Calculated properties

Q: What does r2SCAN meta-GGA give for CdHg$_{2}$SeTe$_{2}$ [No. 36]?
A: The shear modulus is 14 GPa and the E is 37 GPa.